compound	space group	functional	highest zone-centre vibration of the computed cell [cm⁻¹]
ZrTi₂TaVN₅	Imm2	PET-OMat-S (machine-learned potential)	580.6